HSEsol gives a two-dimensional crystal of Cr4O4BrCl3 (remark: doubtful: it includes the strain energy of another functional's geometry) an alloy formation energy referenced to the corresponding CrOBr and CrOCl sheets of -0.528 meV/atom.